First-principles data

1. Si: the Si(001) surface with 2 N, 1 O and 1 H added, and 1 Si removed, structure a7818b: PBEsol energy relative to the starting structure 0.30 eV